Computed values

Compound & Case & Functional & Remark & Harmonic wavenumber of the guest with the glass held still (highest mode) [cm-1] & Harmonic wavenumber of the guest with the glass held still (2nd highest mode) [cm-1] & Harmonic wavenumber of the guest with the glass held still (3rd highest mode) [cm-1] & Harmonic wavenumber of the guest with the glass held still (4th highest mode) [cm-1] & Harmonic wavenumber of the guest with the glass held still (5th highest mode) [cm-1] & Harmonic wavenumber of the guest with the glass held still (6th highest mode) [cm-1] \\
\hline
densified amorphous SiO2 & one NH3 molecule, at one cell's lowest site, centred 2.12 Å from the nearest atom of the undisturbed glass, closest contact N to Si 1.92 Å, at rest & r2SCAN+rVV10 & the glass is a bond-switching model & 3510 & 3500 & 3420 & 1640 & 1600 & 1390 \\